{"compound": "Ti5PtBa6O18", "space_group": "P3m1", "method": "r²SCAN, intrinsic part, bands filled at 300 K", "spin Hall conductivity (r2SCAN) [ħ/e S/cm]": 1, "SHC for spin along the spin-current direction (r2SCAN) [ħ/e S/cm]": 0}